Within r2SCAN+rVV10, a free-standing (110) film of 9 cation layers cut from rock salt (Fm-3m) ZnO (bare) (remark: not checked against measurements) is found to have an average bond length of 4-fold coordinated surface O of 2.08 Å and an average Bader charge of 4-fold coordinated surface O of -1.23 e. Within r2SCAN+rVV10, the etch step (*O)2SiF2 + HCl(g) + NH3(g) → (*O)SiClF2 + *OH + NH3(g) (HCl breaking the Si-O back bond, with NH3 as the proton's relay) on α-quartz SiO2(0001) with 9.7 geminal silanols per nm² (1.44 nm² cell) is found to have a dipole moment change Δμz per cell (z pointing out of the surface, after minus before the step, any volatile product removed) of 0.04 e Å. the reaction 2 TaCl5(g) + 13/2 [AlH(CH3)2]2(g) → Ta2Al(s) + 5 Al(CH3)3(g) + 4 Al(CH3)2Cl(g) + 3 Al(CH3)Cl2(g) + 13/2 H2(g) was studied in optB88-vdW//rev-vdW-DF2 (remark: this method missed its lab check, putting depositions too far uphill), where its electronic energy of reaction equals 0.67 eV, its reaction free energy at 200 °C with each gas at 1 bar equals -6.92 eV, its reaction free energy at 300 °C with each gas at 1 bar equals -8.38 eV and its reaction free energy at 400 °C with each gas at 1 bar equals -9.85 eV. The reaction Mo(cht)(CO)3 → Mo(cht)(CO)2* + CO* (Mo(cht)(CO)3 = tricarbonyl(cycloheptatriene)molybdenum) on clean (111) surface of platinum (1.07 nm² cell) was studied in optB88-vdW//r2SCAN+rVV10 (remark: r2SCAN+rVV10 missed its lab check on barriers; a lower, reacted state exists; crowded by its periodic images; its electronic state is in doubt; the adsorbed molecule has a nearly broken bond), where its Ea from the adsorbed state equals 0.59 eV. Within DD-PBE0, N on O's site in amorphous In2O3 (at an O site originally bonded to In at 2.09 Å, In at 2.10 Å, In at 2.17 Å) (remark: a learned potential made the glass; not checked against measurements, and a related check on crystals missed; one site in one model) is found to have a reaction energy for filling the oxygen vacancy with ½N2 (charge state 0 → -1, Fermi level at the CBM, negative if favorable) of 1.03 eV and a reaction energy for filling the oxygen vacancy with ½N2 (charge state +2 → -1, Fermi level at the CBM, negative if favorable) of 1.34 eV. Within r2SCAN+rVV10, the molybdenum (110) surface with a quarter of its top-layer atoms replaced by zinc (remark: the added element's arrangement is assumed) is found to have a WF of 4.56 eV. Within vdW-DF2, Pt(MeCp)Me3 adsorbed on bare RuAl(110) (coverage 1.00 per nm², reacted: split into PtC8H12 (on Al and Ru), CH3 (on Al and Ru) and H (on Ru), 4 Pt-C and 1 C-H bonds opened) (remark: the same calculation in r2SCAN+rVV10 missed its lab check; other products may be lower) is found to have an energy change on reactive adsorption of the gas-phase molecule (negative if exothermic) of -1.39 eV. Within ωB97X-D3(BJ), gaseous Mo(C2H4)(CO)4 (name: tetracarbonyl(ethylene)molybdenum) is found to have an energy of zero-point vibrations of 2.386 eV.